Simulation summary

| compound | system | theory | remark | formation energy from bulk rutile (P42/mnm) and free H2O molecules at 0 K [meV per cation] | energy of the parent bulk crystal relative to bulk rutile (P42/mnm) [meV per cation] |
|---|---|---|---|---|---|
| suspended 6-cation-layer-thick TiO2 membrane cut parallel to the (001) plane of anatase (I41/amd) | (2×2) surface cell of 57 Å², 3 H2O adsorbed per side | LDA on r²SCAN+rVV10 geometries | not checked against measurements; these methods wrongly put other TiO2 phases below rutile | -31.1 | -35.8 |